Computed values

When a (101̄) slab of Li₁₃Zn₁₁N₁₂ (lithium zinc nitride) [P1, #1] is calculated with GGA-PBEsol, the surface energy is 1.07 J/m2.

When the (331) surface of GaAl3Sb4 [P-43m] is calculated with r2SCAN+rVV10 (remark: may be polar), the surface energy is 0.90 J/m2.

We ran r²SCAN on a (110) slab of zinc orthoborate (Zn₃(BO₃)₂) [P1̄, #2] and found that its surface energy is 0.51 J/m2.

When a (112̄3) slab of Ca₂PtCuAs₂ (calcium platinum copper arsenide) [P6̄m2, #187] is calculated with r²SCAN, the surface energy is 0.95 J/m2.

When the (10-10) surface of NaSrSb [P-62m] is calculated with r²SCAN, the surface energy is 0.67 J/m2.

When the (0001) surface of In5Ga3O12 [P63/mmc] is calculated with r²SCAN, the surface energy is 1.20 J/m2.

We ran GGA-PBEsol on the (010) surface of Ca2MgMoO6 [P21/c] and found that its surface energy is 1.05 J/m2.

We ran r²SCAN on a (021) slab of Sc₂W₅B₇ (scandium tungsten boride) [Cmcm, #63] and found that its surface energy is 3.19 J/m2.

We ran r2SCAN+rVV10 on the B2 O4 Ra1(021) surface [Pnnm, #58] and found that its surface energy is 0.73 J/m2.

When a (110) slab of molybdenum dioxide (MoO₂) [Pbcn, #60] is calculated with r2SCAN+U, the surface energy is 1.24 J/m2.

When a (112) slab of La₄NiBi₂ intermetallic [I4̄2d, #122] (no spin) is calculated with GGA-PBEsol, the surface energy is 0.86 J/m2.

We ran r²SCAN on a (0001) slab of Ti₄Au₆N₃ (titanium gold nitride) [R3̄m, #166] and found that its surface energy is 0.90 J/m2.

When a (111) slab of aluminum antimonide (AlSb) [Pm3̄n, #223] is calculated with r2SCAN+rVV10, the surface energy is 0.39 J/m2.

When a (110) slab of ZrNbGe (zirconium niobium germanide) [P4/nmm, #129] is calculated with r²SCAN, the surface energy is 2.12 J/m2.

When the skutterudite-type nickel triphosphide(310) surface (no spin) is calculated with r²SCAN, the surface energy is 0.98 J/m2.

When the weberite-type calcium pyroantimonate(100) surface is calculated with r²SCAN, the surface energy is 1.47 J/m2.

When the Cd1 Mg1 Sb2 Sr3 Te2(113) surface [P2/m, #10] is calculated with r2SCAN+rVV10, the surface energy is 0.57 J/m2.

We ran r²SCAN on a (110) slab of TlPb₇ intermetallic [Fm3̄m, #225] and found that its surface energy is 0.32 J/m2.

We ran r²SCAN on a (0001) slab of Pt₉Al intermetallic [P6̄2m, #189] and found that its surface energy is 1.49 J/m2.

We ran r²SCAN on the (001) surface of Cu2HgGeSeS3 [Cm] (remark: may be polar) and found that its surface energy is 0.79 J/m2.

We ran r²SCAN on a (310) slab of RbPaO₃ (rubidium protactinium oxide) [Pm3̄m, #221] and found that its surface energy is 1.03 J/m2.

When the delta′-niobium nitride(101̄1) surface is calculated with r²SCAN, the surface energy is 2.40 J/m2.

When a (011) slab of W₂FeB₂ (tungsten iron boride) [Immm, #71] is calculated with r²SCAN, the surface energy is 3.40 J/m2.

We ran r2SCAN+D4 on the Cl4 S1 Sc4 Se3(001) surface [Pm, #6] and found that its surface energy is 0.09 J/m2.